{"compound": "AlAgPdTi", "space_group": "F4̄3m, #216", "method": "r²SCAN", "mean Bader charge (Ti) [e]": 1.45, "mean Bader charge (Pd) [e]": -1.65, "mean Bader charge (Ag) [e]": -1.05, "mean Bader charge (Al) [e]": 1.24}
{"compound": "PdYB₄", "space_group": "I4/mmm, #139", "method": "r²SCAN", "mean Bader charge (Y) [e]": 1.89, "mean Bader charge (Pd) [e]": -0.48, "mean Bader charge (B) [e]": -0.35}
{"compound": "Bi₂Y₄AsP", "space_group": "P2/m, #10", "method": "r²SCAN+rVV10", "mean Bader charge (Y) [e]": 1.76, "mean Bader charge (Bi) [e]": -1.61, "mean Bader charge (As) [e]": -1.88, "mean Bader charge (P) [e]": -1.94}
{"compound": "NaSrP", "space_group": "P-62m", "method": "r²SCAN+rVV10", "mean Bader charge (Na) [e]": 0.77, "mean Bader charge (Sr) [e]": 1.38, "mean Bader charge (P) [e]": -2.15}
{"compound": "VNi3Zn2", "space_group": "P4/mmm", "method": "r²SCAN", "mean Bader charge (V) [e]": 0.88, "mean Bader charge (Ni) [e]": -0.43, "mean Bader charge (Zn) [e]": 0.20}
{"compound": "Ca2(CO3)F2", "space_group": "Pbcn", "method": "r²SCAN", "mean Bader charge (Ca) [e]": 1.68, "mean Bader charge (C) [e]": 2.37, "mean Bader charge (O) [e]": -1.34, "mean Bader charge (F) [e]": -0.85}
{"compound": "MgRa₂F₆", "space_group": "I4/mmm, #139", "method": "r²SCAN", "mean Bader charge (Ra) [e]": 1.75, "mean Bader charge (Mg) [e]": 1.79, "mean Bader charge (F) [e]": -0.88}
{"compound": "GeTeSe", "space_group": "C2/m, #12", "method": "r²SCAN+rVV10", "mean Bader charge (Ge) [e]": 0.68, "mean Bader charge (Te) [e]": -0.14, "mean Bader charge (Se) [e]": -0.54}